First-principles data

According to PBE+D3(BJ), a two-dimensional structure of InBi2SbTe6 [Cm] (2 layers) has a computed Eg of 0.36 eV.

At the r²SCAN+D3(BJ) level, Ca3BAsO3 [P63/mmc] shows a computed largest gap near EF of 2.746 eV and a computed gap between the highest occupied and lowest unoccupied levels of 2.746 eV.

According to DFT-LDA, a (100)-oriented surface of ordered Ta0.5Nb0.5Te4 [P422] (6.5 Å film) (remark: doubtful: it includes the strain energy of another functional's geometry) has a specific surface energy of 0.24 J m-2.

At the MACE-MPA-0 (machine-learned potential) level, a neutral zirconium vacancy in BaZrO3 (BZO) [Cmmm] (under +0.8% of biaxial strain in the (110) plane, 30-atom cell, from the pure elements) shows an E_f of 15.81 eV.

At the DFT (PBEsol) level, ordered Ga0.5Al0.5As [P3m1] shows an average volume per atom of 23.0 A^3/atom.

At the DFT (PBEsol) level, a (10-11)-oriented surface of hcp yttrium [P63/mmc] (10.9 Å film) shows a mean density of states in a window of roughly ±0.2 eV centred on EF of 2.135 states/eV per atom.

According to DFT (PBE), a neutral W vacancy in WMoSe2Te2 [P-6m2] (24-atom cell, from the pure elements) (remark: doubtful: it includes the strain energy of another functional's geometry) has an E_f of 2.10 eV.

According to DFT-LDA, a neutral native zinc interstitial in zinc-blende ZnS (32-atom cell) has a maximum host-atom displacement Δr_max of 0.234 Å.

According to PBE+D3(BJ), MoW3Se6Te2 [Pm] has a lattice parameter along the a axis of 5.758 Å, a cell parameter along the b axis of 3.329 Å and a c lattice constant of 13.09 Å.

According to MACE-MPA-0 (machine-learned potential), Sc3P2 [P4/m] has a formation energy per atom of -1.23 eV/atom.

At the MACE-MPA-0 (machine-learned potential) level, Ni5Cu [Cm] shows a compression modulus of 180 GPa.

At the DFT (PBE) level, AlCo8Nb3 [C2/m] shows a ρ of 8.745 g/cm3, an average nearest-neighbor distance of 2.481 Å, a lattice parameter along the a axis of 8.817 Å, a cell parameter along the b axis of 5.333 Å, a c lattice constant of 6.801 Å and a conventional unit cell angle β of 112.7 degrees.